| crystal | symmetry | functional | result |
|---|---|---|---|
| trirutile magnesium tantalate | - | DFT-r2SCAN | temperature coefficient of the conduction band edge at room temperature (fixed lattice) 0.06 meV/K; ZPR_c at fixed lattice constants -224 meV; phonon-induced CBM shift at room temperature in a fixed cell -200 meV |
| Cu$_{2}$AlBSe$_{4}$ | I-4 | DFT-r2SCAN | temperature coefficient of the conduction band edge at room temperature (fixed lattice) -0.20 meV/K; ZPR_c at fixed lattice constants -35 meV; phonon-induced CBM shift at room temperature in a fixed cell -77 meV |
| BeCdGe2As4 | I-4 | DFT-r2SCAN | temperature coefficient of the valence band edge at room temperature (fixed lattice) 0.12 meV/K; zero-point shift ΔE$_{VBM}$ without lattice expansion 18 meV; electron–phonon renormalisation of the valence band maximum at room temperature with fixed lattice parameters 43 meV |
| Mg$_{2}$GaO$_{2}$(BO$_{3}$) | Pbam | DFT-r2SCAN | temperature coefficient of the conduction band edge at room temperature (fixed lattice) -0.27 meV/K; ZPR_c at fixed lattice constants -230 meV; phonon-induced CBM shift at room temperature in a fixed cell -268 meV |